Simulation summary

BLYP run on BaAgCu (P-6m2) finished: density of states within about 0.2 eV of the Fermi level = 0.432 states/eV per atom, mean Fermi velocity = 5.478 10⁵ m/s
LDA (VWN) run on CaPd2Sn (R-3m), +1.5% uniaxial strain along [1-100] finished: density of states within about 0.2 eV of the Fermi level = 0.504 states/eV per atom, mean Fermi velocity = 7.065 10⁵ m/s
PBEsol run on Ta3Pd (Cmmm) finished: density of states within about 0.2 eV of the Fermi level = 0.946 states/eV per atom, mean Fermi velocity = 4.175 10⁵ m/s, shear modulus (Hill average) = 64.67 GPa, Young's modulus (Hill average) = 176.4 GPa, Poisson's ratio (Hill average) = 0.364, longitudinal speed of sound in a polycrystal = 4.334 km/s
r²SCAN run on NbVPd2 (P4/mmm) finished: density of states within about 0.2 eV of the Fermi level = 0.862 states/eV per atom
optB88-vdW+SOC run on CoPd5 (P-62m) finished: density of states within about 0.2 eV of the Fermi level = 1.428 states/eV per atom, largest spin moment on one atom = 2.114 μB, largest orbital moment on one atom, in size = 0.125 μB
r²SCAN run on η-Ti3N2, at 20 GPa finished: density of states within about 0.2 eV of the Fermi level = 0.377 states/eV per atom
LDA run on NiAu3In2 (P-3m1) finished: density of states within about 0.2 eV of the Fermi level = 0.318 states/eV per atom
r²SCAN run on YV2Ga2 (I4/mmm), at 15 GPa finished: density of states within about 0.2 eV of the Fermi level = 0.832 states/eV per atom
LDA run on TiWS2Se2 (P-3m1), at 6 GPa finished: density of states within about 0.2 eV of the Fermi level = 0.329 states/eV per atom
LDA run on Hf2ZnGa3 (R-3m) finished: density of states within about 0.2 eV of the Fermi level = 0.404 states/eV per atom
HSE06 run on SnGe (Cm) finished: density of states within about 0.2 eV of the Fermi level = 0.046 states/eV per atom
LDA run on HfNbCN (P4/mmm) finished: density of states within about 0.2 eV of the Fermi level = 0.342 states/eV per atom, mean Fermi velocity = 8.146 10⁵ m/s